Within DFT (PBEsol), TiIrCo [P63/mmc] is found to have a density of states within about 0.4 eV of the Fermi energy of 0.767 states/eV per atom. V_Y (q = 0) in YZrZn4 [F-43m] (24-atom cell) was studied in DFT-LDA, where its density of states within about 0.4 eV of the Fermi energy equals 0.793 states/eV per atom. Ge_Mg (q = 0) in MgRuCoGe [F-43m] (32-atom cell) was studied in DFT (r2SCAN), where its density of states within about 0.4 eV of the Fermi energy equals 0.359 states/eV per atom. Within DFT (r2SCAN), Al substituting for Cr in rock-salt CrN [Fm-3m] (1 in 16) (remark: not the ground state) is found to have a density of states within about 0.4 eV of the Fermi energy of 0.517 states/eV per atom, a spin polarisation in the vicinity of the Fermi level of 74.36 %, a net μ_spin per cell of 42.17 Bohr magnetons and a largest local spin magnetic moment μ_spin of 2.744 Bohr magnetons. Within r2SCAN+SOC, Zn_Ni (12-fold site) in Ni7As2Te [I4/mmm] (14.3% Zn) is found to have a density of states within about 0.4 eV of the Fermi energy of 0.693 states/eV per atom. Within hybrid DFT (HSE06), Ta_Nb (site 3 of 7) in Ti3Nb13 [Amm2] (1 in 26) (remark: doubtful: the cells may differ in a second way, such as a distortion that only some of them made, so their differences needn't come from the stated change) is found to have a density of states within about 0.4 eV of the Fermi energy of 1.057 states/eV per atom. A neutral Sc vacancy in ScNi2Zn [P4/mmm] (32-atom cell) was studied in HSE12, where its density of states within about 0.4 eV of the Fermi energy equals 0.273 states/eV per atom. Mn3Pt12Ga [P4/mmm] was studied in DFT (PBEsol), where its density of states within about 0.4 eV of the Fermi energy equals 0.760 states/eV per atom, its spin polarisation in the vicinity of the Fermi level equals 30.50 %, its G_Hill equals 95.17 GPa, its VRH-averaged elastic modulus E equals 253.3 GPa, its second-order elastic constant C11 equals 340.8 GPa and its second-order elastic constant C12 equals 203.0 GPa.